Simulation summary

| formula | symmetry | system | method | bond angle C-O-C [degrees] |
|---|---|---|---|---|
| C | Fd-3m | O on C's site next to O on C's site, charge -2, C2h symmetry, atom: one of the defect's two O, with 2 C as neighbours | DFT-r2SCAN | 129 |